Calculated properties

compound  symmetry  method  result
YAgSe₂  P2₁2₁2₁, orthorhombic  r²SCAN, averaged at 300 K  ⟨mh*⟩ 0.61 m_0
caesium silver antimony chloride double perovskite  Fm-3m, cubic  r²SCAN, averaged at 300 K  ⟨mh*⟩ 0.44 m_0
gamma-silver monoiodide  -  r²SCAN, averaged at 300 K  ⟨mh*⟩ 0.86 m_0
PtI2  Pnma  r²SCAN+D4, averaged at 300 K  ⟨mh*⟩ 1.27 m_0
CaIn₂P₂  P6₃/mmc, hexagonal  r²SCAN+rVV10, averaged at 300 K  ⟨mh*⟩ 0.22 m_0
antiperovskite Mg3AsN  Pm-3m  a calculation of effective masses (r²SCAN on HSE06's structure, without spin-orbit coupling)  ⟨mh*⟩ 0.60 m_0; electron density-of-states effective mass 0.77 m_0; minimum directional electron effective mass 0.33 m_0; largest principal value of the conduction-band effective mass tensor 0.33 m_0; energy separation to the next conduction band at the CBM 0.00 eV; hole DOS mass 1.27 m_0
BaPbS₂  Pm, monoclinic  r²SCAN+rVV10, averaged at 300 K  ⟨mh*⟩ 0.43 m_0
1T-platinum disulphide  P-3m1, trigonal  r²SCAN+rVV10, averaged at 300 K  ⟨mh*⟩ 0.78 m_0